- CH₃N(CH)CCH(ads) → CH₃NCCH(ads) + CH(ads) on mixed-terminated (Al/Co) CoAl(110): harmonic transition-state theory on rev-vdW-DF2 (remark: this method missed its lab check on barriers) base-10 logarithm of the forward reaction rate constant in s⁻¹ at 200 °C 7.5, base-10 logarithm of the forward reaction rate constant in s⁻¹ at 300 °C 8.5, base-10 logarithm of the forward reaction rate constant in s⁻¹ at 400 °C 9.2, log10 of the reverse reaction rate per site in s⁻¹ at unit coverages and 300 °C 6.5
- surface reaction CH₃C(O)CHC(CH₂)O(ads) + O(ads) → CH₂C(O)CHC(CH₂)O(ads) + OH(ads) on Ru(101̄5): harmonic transition-state theory on r²SCAN+rVV10//rev-vdW-DF2 (remark: the same calculation in rev-vdW-DF2 missed its lab check on barriers) log10 of the forward rate coefficient in s⁻¹ per surface site at 200 °C, for unit coverages of the reactants -1.3, log10 of the forward rate coefficient in s⁻¹ per surface site at 300 °C, for unit coverages of the reactants 1.0, log10 of the forward rate coefficient in s⁻¹ per surface site at 400 °C, for unit coverages of the reactants 2.6, log10 of the reverse reaction rate per site in s⁻¹ at unit coverages and 300 °C -1.4
- CHCHCCHCHCHC* fragmentation step giving CCHCHCHC* + C₂H₂* on an Rh(111) slab: harmonic transition-state theory on RPBE//rev-vdW-DF2 base-10 logarithm of the forward reaction rate constant in s⁻¹ at 200 °C 3.1, base-10 logarithm of the forward reaction rate constant in s⁻¹ at 300 °C 5.0, base-10 logarithm of the forward reaction rate constant in s⁻¹ at 400 °C 6.4, log10 of the reverse reaction rate per site in s⁻¹ at unit coverages and 300 °C 2.2
- Langmuir–Hinshelwood step Al(CH₃)₃I* + MoI₃* → Al(CH₃)₂I* + Mo(CH₃)I₃* on Mo(110): harmonic transition-state theory on rev-vdW-DF2 (remark: this method missed its lab check on barriers; an adsorbate has partly split; a pose with a barely broken bond is lower; a bond is so stretched that an adsorbate may be little more than its pieces; close to its periodic image, so may depend on the cell's size; the barrier may be far too high, as the path may not begin at the reactant's lowest pose; only an estimate, as no saddle converged; a reactant or product has no intact minimum) log10 of the forward rate coefficient in s⁻¹ per surface site at 200 °C, for unit coverages of the reactants 5.9, log10 of the forward rate coefficient in s⁻¹ per surface site at 300 °C, for unit coverages of the reactants 7.0, log10 of the forward rate coefficient in s⁻¹ per surface site at 400 °C, for unit coverages of the reactants 7.8
- dissociation of adsorbed CH₃N into adsorbed CH₂N and H on the Hf/N-terminated HfN(100) surface: harmonic transition-state theory on optB88-vdW//rev-vdW-DF2 (remark: the same calculation in rev-vdW-DF2 missed its lab check on barriers; the program warned about an electronic state) base-10 logarithm of the forward reaction rate constant in s⁻¹ at 200 °C 8.4, base-10 logarithm of the forward reaction rate constant in s⁻¹ at 300 °C 9.1, base-10 logarithm of the forward reaction rate constant in s⁻¹ at 400 °C 9.5, log10 of the reverse reaction rate per site in s⁻¹ at unit coverages and 300 °C 7.7
- dissociation of Mo((CH₃)₃CNH)(NH)* into Mo(NH)* and (CH₃)₃CNH* on Mo/N-terminated β-Mo₂N(001): harmonic transition-state theory on optB88-vdW//rev-vdW-DF2 (remark: the same calculation in rev-vdW-DF2 missed its lab check on barriers; no saddle was found on the path) base-10 logarithm of the forward reaction rate constant in s⁻¹ at 200 °C 1.6, base-10 logarithm of the forward reaction rate constant in s⁻¹ at 300 °C 3.8, base-10 logarithm of the forward reaction rate constant in s⁻¹ at 400 °C 5.4
- reaction cyclo[C(CF3)CHC(CF3)OSiO]* → SiOC(CF3)(CHC(CF3)(O))* on Ir(211): harmonic transition-state theory on optB88-vdW//rev-vdW-DF2 (remark: the same calculation in rev-vdW-DF2 missed its lab check on barriers) base-10 logarithm of the forward reaction rate constant in s⁻¹ at 200 °C 6.3, base-10 logarithm of the forward reaction rate constant in s⁻¹ at 300 °C 7.4, base-10 logarithm of the forward reaction rate constant in s⁻¹ at 400 °C 8.2, log₁₀ of the backward rate constant kb (s⁻¹) at 300 °C 7.9
- reaction Ti(CH3CH(CH3)O)(CH3C(CH3)O)* → Ti(CH3CH(CH3)O)* + CH3C(CH3)O* on Si-terminated C49-TiSi2(021) (axes a < c < b): harmonic transition-state theory on RPBE//rev-vdW-DF2 (remark: the surface itself rearranges) base-10 logarithm of the forward reaction rate constant in s⁻¹ at 200 °C 2.7, base-10 logarithm of the forward reaction rate constant in s⁻¹ at 300 °C 4.5, base-10 logarithm of the forward reaction rate constant in s⁻¹ at 400 °C 5.7, log10 of the reverse reaction rate per site in s⁻¹ at unit coverages and 300 °C 7.8
- fragmentation of adsorbed CHCCHCCH into CHCCH and CHC adspecies on Al-terminated RuAl(100): harmonic transition-state theory on r²SCAN+rVV10//rev-vdW-DF2 (remark: the same calculation in rev-vdW-DF2 missed its lab check on barriers; no saddle was found on the path) base-10 logarithm of the forward reaction rate constant in s⁻¹ at 200 °C -3.5, base-10 logarithm of the forward reaction rate constant in s⁻¹ at 300 °C -0.4, base-10 logarithm of the forward reaction rate constant in s⁻¹ at 400 °C 1.8, log10 of the reverse reaction rate per site in s⁻¹ at unit coverages and 300 °C 8.8
- surface decomposition of SiClF₃* to SiClF₂* + F* on the Si termination of tetragonal-phase MoSi₂(112): harmonic transition-state theory on r²SCAN+rVV10//rev-vdW-DF2 (remark: the same calculation in rev-vdW-DF2 missed its lab check on barriers; only an estimate, as no saddle converged) base-10 logarithm of the forward reaction rate constant in s⁻¹ at 200 °C 2.7, base-10 logarithm of the forward reaction rate constant in s⁻¹ at 300 °C 4.2, base-10 logarithm of the forward reaction rate constant in s⁻¹ at 400 °C 5.3, log10 of the reverse reaction rate per site in s⁻¹ at unit coverages and 300 °C -4.9, log10 of the reactive sticking coefficient at 300 °C -9.0
- scission of a ring bond in cyclo[C(CHC)CHCHCHCH]*, yielding CHCHCHCHCCHC*, on Ni(111): harmonic transition-state theory on optB88-vdW//rev-vdW-DF2 (remark: the same calculation in rev-vdW-DF2 missed its lab check on barriers) base-10 logarithm of the forward reaction rate constant in s⁻¹ at 200 °C 3.7, base-10 logarithm of the forward reaction rate constant in s⁻¹ at 300 °C 5.3, base-10 logarithm of the forward reaction rate constant in s⁻¹ at 400 °C 6.5, log₁₀ of the backward rate constant kb (s⁻¹) at 300 °C 10.8
- reaction IrCp(CO)* → Ir(CO)* + (Cp)* on Al/Ir-terminated IrAl(110): harmonic transition-state theory on RPBE//rev-vdW-DF2 base-10 logarithm of the forward reaction rate constant in s⁻¹ at 200 °C 0.5, base-10 logarithm of the forward reaction rate constant in s⁻¹ at 300 °C 2.7, base-10 logarithm of the forward reaction rate constant in s⁻¹ at 400 °C 4.2, log10 of the reverse reaction rate per site in s⁻¹ at unit coverages and 300 °C 8.5
- the reaction SiCHCH2* → CH2CH* + Si* on Cu(111): harmonic transition-state theory on RPBE//rev-vdW-DF2 (remark: the saddle has no imaginary mode on a rigid slab) base-10 logarithm of the forward reaction rate constant in s⁻¹ at 200 °C -2.7, base-10 logarithm of the forward reaction rate constant in s⁻¹ at 300 °C -0.2, base-10 logarithm of the forward reaction rate constant in s⁻¹ at 400 °C 1.6, log10 of the reverse reaction rate per site in s⁻¹ at unit coverages and 300 °C 12.2
- the reaction AlHF* → AlF* + H* on Al/Ni-terminated NiAl(110): harmonic transition-state theory on r²SCAN+rVV10//rev-vdW-DF2 (remark: the same calculation in rev-vdW-DF2 missed its lab check on barriers) base-10 logarithm of the forward reaction rate constant in s⁻¹ at 200 °C 12.8, base-10 logarithm of the forward reaction rate constant in s⁻¹ at 300 °C 12.9, base-10 logarithm of the forward reaction rate constant in s⁻¹ at 400 °C 12.9, log10 of the reverse reaction rate per site in s⁻¹ at unit coverages and 300 °C 10.9
- the reaction Al(C2H5)(MeCp)* → Al(MeCp)* + C2H5* on Al/Sc-terminated Al3Sc(111): harmonic transition-state theory on RPBE//rev-vdW-DF2 base-10 logarithm of the forward reaction rate constant in s⁻¹ at 200 °C 6.2, base-10 logarithm of the forward reaction rate constant in s⁻¹ at 300 °C 7.3, base-10 logarithm of the forward reaction rate constant in s⁻¹ at 400 °C 8.1, log10 of the reverse reaction rate per site in s⁻¹ at unit coverages and 300 °C 4.0
- reaction between adsorbed Al(N(CH₃)₂)2 and adsorbed TiF₄ yielding Al(N(CH₃)₂)2F and TiF₃ adsorbates on aluminum-terminated Al₃Ti(110): harmonic transition-state theory on RPBE//rev-vdW-DF2 log10 of the forward rate coefficient in s⁻¹ per surface site at 200 °C, for unit coverages of the reactants 5.8, log10 of the forward rate coefficient in s⁻¹ per surface site at 300 °C, for unit coverages of the reactants 7.1, log10 of the forward rate coefficient in s⁻¹ per surface site at 400 °C, for unit coverages of the reactants 7.9, log10 of the reverse reaction rate per site in s⁻¹ at unit coverages and 300 °C 10.6